We ran r2SCAN on PtFe₂ (space group C2/m) and found that its maximum atom-resolved spin moment is 3.068 μ_B. When Cu₂MgSiS₂TeSe (space group Cc) is calculated with TM (remark: doubtful: it includes the strain energy of another functional's geometry), the heat of formation is -0.4 eV atom⁻¹.